Computed values

With LDA, we obtain for the (100) surface plane of Cu$_2$InSn (space group Pmmn, no. 59) (4.1 Å film) (remark: doubtful: it includes the strain energy of another functional's geometry) a surface energy of 1.3 J/m².
With r²SCAN, we obtain for copper-site gold in Cu$_2$GeO$_4$ (space group C2/c, no. 15) (1 in 8) an a-axis length of 7.914 angstrom, a b-axis lattice constant of 7.923 angstrom, a unit-cell parameter c of 6.429 angstrom, a mean dopant–neighbour distance over the 4 closest atoms of 2.080 angstrom and a change in cell volume per atom of 6.008 %.
With r2SCAN+D3(BJ), we obtain for N substituting for O in Sr2CoO2Br2 (space group I4/mmm) (1 in 10) an a-axis length of 4.041 angstrom, a unit-cell parameter c of 16.56 angstrom, a mean dopant–neighbour distance over the 2 closest atoms of 1.844 angstrom and a change in cell volume per atom of 0.035 %.
Calculations on the (10$\bar{1}$0) surface plane of Ge$_2$Ni$_3$Zr (space group P6$_3$/mmc, no. 194) (10.3 Å film) with HSE06 yield an electron work function of 4.7 eV.